Calculated properties

With HSE06@PBE, we obtain for a sheet of MgZnPI (+3% uniaxial strain in its plane, at right angles to a shortest lattice vector, other dimensions held) (remark: doubtful) an ionization potential (IP) of 3.72 eV.
Calculations on a two-dimensional structure of Pb2S5Sc2 with r2SCAN meta-GGA yield an ionization potential (IP) of 6.48 eV.
Calculations on a two-dimensional structure of Cl3I3PbTi with HSEsol yield an ionization potential (IP) of 7.06 eV.
Calculations on a sheet of SnS2 (+4.5% biaxial strain in its plane) with rSCAN yield an ionization potential (IP) of 7.33 eV.
Calculations on a two-dimensional structure of Bi3SbSe3Te3 with DFT-LDA yield an ionization potential (IP) of 5.65 eV.
Calculations on a two-dimensional structure of GeSe4Sn with GGA-PBEsol yield an ionization potential (IP) of 5.73 eV.
Calculations on a two-dimensional structure of SnO (stannous oxide) with HSE06 hybrid DFT yield an ionization potential (IP) of 5.70 eV.
Calculations on a two-dimensional structure of In6S2Se3Te (under an in-plane biaxial strain of +2.4%) with GGA-PBE (remark: doubtful) yield an ionization potential (IP) of 5.77 eV.
Calculations on a sheet of ScBCO (on the lattice of GaBCO) with GGA-PBEsol (remark: doubtful) yield an ionization potential (IP) of 4.96 eV.
With HSE06@PBE, we obtain for a two-dimensional structure of GeSb2SeTe3 (under an in-plane biaxial strain of +1.5%) (remark: doubtful) an ionization potential (IP) of 5.23 eV.
Calculations on a two-dimensional structure of CuF2 (cupric fluoride) with r2SCAN meta-GGA yield an ionization potential (IP) of 7.98 eV.
Calculations on a two-dimensional structure of SSe3W2 (uniaxially strained by +2% along a shortest lattice vector) with WC yield an ionization potential (IP) of 5.43 eV.